RPBE//r2SCAN+rVV10 predicts that the ligand transfer F* + SiHCl(CH3)2 → Cl* + SiHF(CH3)2, which hands Cl to a top Zr atom (originally bonded to 5 F and 3 O) on fluorinated monoclinic ZrO2(-111), with 18.0 F per nm² (1.33 nm² cell) (remark: not checked against measurements; the ligand ends on another atom; the starting site has a lower form; the surface is metastable, as it has a lower form) has a reaction energy (from the separated reactants to the separated products) of 0.27 eV.
rev-vdW-DF2//r2SCAN+rVV10 predicts that the reaction OctPO3H2 → C8H18O3P* + H* (by O-H scission; OctPO3H2 = octylphosphonic acid) on W(110) (clean surface) (1.48 nm² cell) (remark: not checked against measurements) has a reaction energy (from the separated reactants to the adsorbed products) of -3.67 eV.
DFT-r2SCAN gives Mnᵢ in GaAs (in the lowest form on its migration path) (remark: this method missed its lab check) a relaxation volume (charge +2, Fermi level at the valence band top) of 18.5 Å³ and a relaxation volume (charge +2, Fermi level at the conduction band bottom) of 53.9 Å³.
RPBE gives NiAl (CsCl prototype), Σ3 (111)[1-10] symmetric tilt GB, O interstitial (one solute atom per 0.57 nm²) (remark: not checked against measurements) a Rice-Wang change in the work of separation per solute atom (negative if embrittling) (solute at its most stable site on either fracture surface) of -1.18 eV.
scalar-relativistic LDA gives an isolated neutral Co–Hf atom pair (lowest electronic state found, relative to the separate atoms) (remark: not checked against measurements; lacks spin-orbit coupling, which matters here) an interaction energy (1 Å apart) of 118.2 eV, an interaction energy (1.1 Å apart) of 66.98 eV, an interaction energy (1.2 Å apart) of 36.47 eV, an interaction energy (1.3 Å apart) of 18.10 eV, an interaction energy (1.4 Å apart) of 7.206 eV and an interaction energy (1.5 Å apart) of 0.911 eV.
HSE06 ΔSCF on r2SCAN+rVV10 geometries predicts that a surface Si atom (bonded to 3 N, and to Cl of the adsorbate; 0.3 Å below the adsorbate-free surface's top heavy atom) beside intact adsorbed SiMe3Cl on pristine (0001) facet of β-phase Si₃N₄ (coverage 0.67 per nm²) (remark: its lab check passed, but had no case like this; the surface is metastable, as it has a lower form; at best metastable, as a reacted form is lower) has a core-level Si 2p3/2 binding energy (from the vacuum level of the adsorbate-free surface, calibrated to one measured line) of 107.30 eV and a core-level Si 2p3/2 binding-energy shift (relative to the substrate's own line) of 0.49 eV.
ωB97X-D3(BJ) gives the gas-phase reaction Si(OCH3)3(CH2CH2CH3) + Si(O)(OSiH3)2 → Si(OCH3)(OSiH3)2(OSi(OCH3)2(CH2CH2CH3)) (second reactant: a molecular model of a silanone, which is an Si=O; surface modeled: silica) a reaction entropy at 298 K and 1 bar of -204.0 J/(mol K) and a zero-point contribution to the reaction enthalpy of 8.6 kJ/mol.
HSE06 ΔSCF on r2SCAN geometries predicts that Rhᵢ in monoclinic HfO₂ in P2₁/c (charge -1, atom: Rh with 4 O at 2.02 to 2.50 Å and 5 Hf at 2.55 to 2.83 Å, part of the defect) (remark: such values missed their lab check, which had only other elements) has a core-level Rh 3d binding-energy shift (relative to Rh on Hf's site at charge -1) of -4.43 eV.